Computed values

1. In2SeS (R3m): LDA electron effective mass m* 0.08 m₀